DFT (PBEsol) predicts that AlN4Y3 (Pm) has an incompressibility of 130 GPa. PET-OMat-S (machine-learned potential) predicts that CoPt3Si8Ti4 (Pm) has an incompressibility of 135 GPa. PET-OMat-S (machine-learned potential) gives ordered IrGe0.25Si0.75 (Pm) an incompressibility of 198 GPa. DFT-LDA predicts that WC-type hafnium monosulfide has an incompressibility of 182 GPa. MACE-MPA-0+D3(BJ) (machine-learned potential) gives CaO4Zn3 (Pmm2) an incompressibility of 111 GPa. DFT (PBE) gives Pb2SnSe3 (P-3m1) an incompressibility of 47 GPa. GFN1-xTB (tight binding) gives silver (Fm-3m) an incompressibility of 113 GPa. As measured, it has a bulk modulus of 103.6 GPa (single crystal, from (C11+2C12)/3, ultrasonic). DFT (PBE) predicts that AuCu3-type MgPd3 has an incompressibility of 130 GPa.